rhombohedral LuAsO3 (R-3c, #167) was studied in DFT-PBEsol, where its E_f equals -2.07 eV per atom.
Within DFT (r2SCAN), rock-salt HfC (Fm-3m) is found to have an E_f of -1.14 eV per atom. As measured, it has a formation enthalpy of -218.8 kJ/mol.
rhombohedral Mg3Sn2S2 (R-3m, #166) was studied in DFT-PBE, where its E_f equals -0.34 eV per atom.
Within DFT-PBE, tetragonal ordered Cd0.5Zn0.5Se (P-4m2, #115) is found to have an E_f of -0.66 eV per atom.
YScN2 (P3m1) was studied in PET-OMAD-S (machine-learned potential), where its E_f equals -1.79 eV per atom.
Within PET-MAD-S 1.6+D3(BJ) (machine-learned potential), tetragonal ordered Mg0.5Hg0.5S (P-4m2, #115) is found to have an E_f of -0.99 eV per atom.
Within DFT (LDA), L21 YPd2In is found to have an E_f of -0.86 eV per atom.
Within DFT-PBE, cubic cobalt diselenide is found to have an E_f of -0.27 eV per atom. When CoSe2 (Pa-3) is measured, the formation enthalpy is -105.5 kJ/mol (298.15 K, selected mean of calorimetric and electrochemical cell values).
Within DFT (r2SCAN), Ni3In2S2 (R-3m) is found to have an E_f of -0.50 eV per atom.
Within DFT (LDA), tetragonal NbIr (P4/mmm, #123) is found to have an E_f of -0.54 eV per atom.
Within DFT (r2SCAN), tetragonal TiIn2 (I4/mmm, #139) is found to have an E_f of -0.06 eV per atom.
trigonal CaMg2SbAs (P3m1, #156) (1/1 superlattice) was studied in DFT-PBEsol, where its E_f equals -0.81 eV per atom.